* rock-salt TiC (No. 225): MACE-MPA-0 (machine-learned potential) formation enthalpy -0.88 eV per atom; vs experimental value: formation enthalpy = -43.85 kcal/mol (298 K)
* AlGa2P2As (No. 156): r2SCAN+D3(BJ)-ATM (remark: doubtful: it includes the strain energy of another functional's geometry) formation enthalpy -0.55 eV per atom
* L12 NiFe3: rSCAN (remark: doubtful: it includes the strain energy of another functional's geometry) formation enthalpy 0.05 eV per atom
* Ti7C3N4 (No. 160): MACE-MPA-0 (machine-learned potential) formation enthalpy -1.42 eV per atom
* ordered Sn0.5Ge0.5O2 (No. 109): PBE formation enthalpy -1.59 eV per atom
* Fe3Mn (No. 12): LDA formation enthalpy -0.09 eV per atom
* NbSSe (No. 160), two-dimensional structure, 1 layer: PBE+D3(BJ) formation enthalpy -0.91 eV per atom
* Ge5C7 (No. 8): LDA (remark: doubtful: it includes the strain energy of another functional's geometry) formation enthalpy 0.82 eV per atom
* Cs2Te3 (Cmc21): PBE formation enthalpy -0.76 eV per atom
* PbSnSi3Ge5 (No. 1): PET-OMat-S (machine-learned potential) formation enthalpy 0.10 eV per atom
* ScKRb2H6 (No. 225): PET-MAD-S 1.6 (machine-learned potential) formation enthalpy -0.36 eV per atom
* Na3Cl2Br (I4/mmm): r2SCAN+D3(BJ) (remark: doubtful: it includes the strain energy of another functional's geometry) formation enthalpy -2.09 eV per atom